{"formula": "ZrPtZnIn", "sg": "F-43m", "xc": "r2SCAN-L", "calculated band gap [eV]": 0.00}
{"formula": "NdCuP₂", "sg": "No. 119", "xc": "HSE06", "calculated band gap [eV]": 0.00}
{"formula": "MgBeGe₂As₄", "sg": "No. 82", "xc": "r2SCAN", "calculated band gap [eV]": 0.90}
{"formula": "ScRhZn₃Cd", "sg": "No. 160", "xc": "r2SCAN", "calculated band gap [eV]": 0.35}
{"formula": "YSe2", "sg": "C2/m", "xc": "MS1", "calculated band gap [eV]": 2.01}
{"formula": "CaMn2As2", "sg": "P-3m1", "case": "+3% biaxial strain in the (0001) plane, other dimensions held", "xc": "PBEsol+DMFT", "remark": "not the ground state", "calculated band gap [eV]": 0.23}
{"formula": "LiAuH₂", "sg": "No. 166", "case": "-1% [112̄0] uniaxial strain", "xc": "mBJ", "calculated band gap [eV]": 1.09}
{"formula": "Hf₂WSn₃", "sg": "No. 166", "xc": "r2SCAN+SOC", "calculated band gap [eV]": 0.00}